Calculated properties

With PBEsol, we obtain for Zr2Pt2AlBi (I-42d, tetragonal) (remark: doubtful) an orientationally averaged effective hole mass (harmonic average) of 1.306 m_0.
Calculations on a free-standing 2D crystal of ZrTi2Sn2S10 (C2/m, monoclinic) (thickness 1 layer) with SOGGA yield an orientationally averaged effective hole mass (harmonic average) of 0.341 m_0.
Calculations on FrMnBr3 (P6_3/mmc, hexagonal) with r2SCAN (remark: not the ground state; doubtful) yield an orientationally averaged effective hole mass (harmonic average) of 1.288 m_0.
Calculations on Li2AgAsSeS3 (Cm, monoclinic) with MVS yield an orientationally averaged effective hole mass (harmonic average) of 1.434 m_0.
With PBEsol, we obtain for ZnCd3Hg2S6 (P1) an orientationally averaged effective hole mass (harmonic average) of 0.228 m_0, an isotropic shear modulus μ (Hill approximation) of 18.85 GPa, a Young's modulus (Voigt–Reuss–Hill average) of 51.43 GPa, a maximum zone-centre phonon frequency ω_max of the modelled cell of 307.2 1/cm, an energy of mixing ΔE_mix (reference states: Cd2HgS3 and Zn2HgS3, both in space group Cmc21) of 3.746 meV/atom and a Poisson's ratio (Voigt–Reuss–Hill average) of 0.364.
With r2SCAN+D3(BJ), we obtain for Mg4Se2I3Br (Cm, monoclinic) an orientationally averaged effective hole mass (harmonic average) of 0.605 m_0, an isotropic shear modulus μ (Hill approximation) of 14.82 GPa, a Young's modulus (Voigt–Reuss–Hill average) of 37.17 GPa, an energy of mixing ΔE_mix (reference states: Mg2SeI2 and Mg2SeBr2, both in space group P-3m1) of 3.148 meV/atom and a Poisson's ratio (Voigt–Reuss–Hill average) of 0.254.
Calculations on K4NaLiB2P4 (Cm, monoclinic) with PBEsol yield an orientationally averaged effective hole mass (harmonic average) of 1.068 m_0, an isotropic shear modulus μ (Hill approximation) of 10.17 GPa, a Young's modulus (Voigt–Reuss–Hill average) of 26.55 GPa, a maximum zone-centre phonon frequency ω_max of the modelled cell of 1134 1/cm, an energy of mixing ΔE_mix (reference states: K2NaBP2 and K2LiBP2, both in space group C2/m) of 4.631 meV/atom and a Poisson's ratio (Voigt–Reuss–Hill average) of 0.306.
With r2SCAN, we obtain for Ca4Bi4O8I3Br (Cm, monoclinic) an orientationally averaged effective hole mass (harmonic average) of 1.527 m_0.
With r2SCAN, we obtain for CuAgHgSiS4 (Pc, monoclinic) an orientationally averaged effective hole mass (harmonic average) of 0.569 m_0 and an energy of mixing ΔE_mix (reference states: Cu2HgSiS4 and Ag2HgSiS4, both in space group Pmn21) of 2.773 meV/atom.
Calculations on Sr4Si3GeF4 (Pm, monoclinic) with LDA yield an orientationally averaged effective hole mass (harmonic average) of 1.039 m_0.
Calculations on Al2SeSTe (Cc, monoclinic) with mBJ (remark: doubtful) yield an orientationally averaged effective hole mass (harmonic average) of 2.012 m_0.
Calculations on a free-standing 2D crystal of ZrSe2 (R-3m, rhombohedral) (3-layer slab) with r2SCAN+D3(BJ)-ATM yield an orientationally averaged effective hole mass (harmonic average) of 0.204 m_0.